At the revTPSS level, V2MoO6 [P-31m, no. 162] (fixed Ta2MoO6 cell) shows a spin polarisation near the Fermi level of 99.97 % and a largest spin moment on one atom of 1.496 μB.

At the DFT (LDA) level, VSn2S3Te2Se [Cm, no. 8] (fixed TaSn2S3Te2Se cell) shows a spin polarisation near the Fermi level of 51.83 % and a largest spin moment on one atom of 0.955 μB.

At the HLE17 level, Ba3Fe2GeO9 [P-3m1, no. 164] shows a spin polarisation near the Fermi level of -33.15 % and a largest spin moment on one atom of 3.570 μB.

According to MS0, CePtIn2 [Cmcm] has a spin polarisation near the Fermi level of 27.40 % and a largest spin moment on one atom of 0.889 μB.

According to r²SCAN+rVV10, Cr3Au [Pm-3n] (on the lattice of V3Au) (remark: doubtful) has a spin polarisation near the Fermi level of -3.87 %.

According to MS-PBEl, Cs2KTiF6 [Fm-3m, no. 225] (biaxially strained by -1.5% in the (111) plane) has a spin polarisation near the Fermi level of 100 % and a largest spin moment on one atom of 0.919 μB.

At the DFT (r2SCAN) level, UMn2Ge2 [I4/mmm, no. 139] shows a spin polarisation near the Fermi level of 48.16 % and a largest spin moment on one atom of 3.807 μB.

According to DFT-PBEsol, Co6CuNi5 [Immm, no. 71] has a spin polarisation near the Fermi level of -70.22 % and a largest spin moment on one atom of 1.662 μB.

According to DFT-PBEsol, Sr2VNbO6 [C2/m] (spins ferromagnetic) (remark: doubtful) has a spin polarisation near the Fermi level of 34.68 % and a largest spin moment on one atom of 0.609 μB.

According to DFT-PBEsol, Sr2Ni4Si3 [I-4m2, no. 119] has a spin polarisation near the Fermi level of -7.90 % and a largest spin moment on one atom of 0.258 μB.

According to DFT-PBEsol, Ce2Se2BrCl [P-4m2, no. 115] (ε = +2% along [001], all other strain components zero) has a spin polarisation near the Fermi level of 98.08 %, a largest spin moment on one atom of 0.945 μB, an energy relative to the unstrained cell of 3.645 meV/atom and a uniaxial stress, positive in tension of 2.542 GPa.

According to DFT (LDA), Co2Ga2Se5 [P-3m1, no. 164] (4.5 GPa) has a spin polarisation near the Fermi level of -20.07 % and a largest spin moment on one atom of 0.485 μB.

According to DFT-PBEsol, CeCoSi [P4/nmm, no. 129] has a spin polarisation near the Fermi level of 76.29 % and a largest spin moment on one atom of 0.611 μB.

At the vdW-DF2 level, CrPt7 [Fm-3m] (remark: doubtful) shows a spin polarisation near the Fermi level of 32.24 %.

According to DFT (r2SCAN), UCo2Ni2Pb [Imm2, no. 44] (remark: doubtful) has a spin polarisation near the Fermi level of -49.20 % and a largest spin moment on one atom of 1.986 μB.

At the DFT (r2SCAN) level, La4Zr3TiBi2Sb2 [C2, no. 5] (remark: doubtful) shows a spin polarisation near the Fermi level of -23.49 % and a largest spin moment on one atom of 1.637 μB.

At the DFT-PBEsol level, Y2Ni3MnGe4 [P-4m2] (-2.4% biaxial strain in the (001) plane) (remark: doubtful) shows a spin polarisation near the Fermi level of 5.98 % and an energy relative to the unstrained cell of 9.108 meV/atom.

According to DFT (r2SCAN), Mn5PtCo6 [Cmmm, no. 65] (remark: doubtful) has a spin polarisation near the Fermi level of 8.53 %.

According to optPBE-vdW, CuAgIrBr6 [R3] (+2.4% biaxial strain in the (0001) plane) (remark: doubtful: the smearing may have much effect on the result) has a spin polarisation near the Fermi level of -36.44 % and a largest spin moment on one atom of 0.288 μB.

At the DFT-PBEsol level, CeRu2Sb2 [I4/mmm, no. 139] shows a spin polarisation near the Fermi level of 72.57 % and a largest spin moment on one atom of 0.653 μB.

According to DFT-PBEsol, Zr4CrN5 [R-3m] (+3.6% uniaxial strain along [0001], other dimensions held) has a spin polarisation near the Fermi level of -16.84 % and a uniaxial stress, positive in tension of 14.08 GPa.

At the DFT-PBEsol level, Ce2CuRuSi2 [P-4m2] (+0.75% biaxial strain in the (001) plane) shows a spin polarisation near the Fermi level of 39.07 %, a largest spin moment on one atom of 0.408 μB, an energy relative to the unstrained cell of 0.664 meV/atom and a mean in-plane stress, positive in tension of 0.803 GPa.

According to MS-PBEl, CoAg2Cu3 [P3m1] (remark: doubtful) has a spin polarisation near the Fermi level of -28.05 %.

At the OFR2 level, CeSF (cerium fluorosulfide) [P4/nmm, no. 129] shows a spin polarisation near the Fermi level of 96.78 % and a largest spin moment on one atom of 0.887 μB.